DFT results

[HSE06] monoclinic Ca2 Co1 Ir1 O6 in No. 14: formation energy = -1.82 eV/atom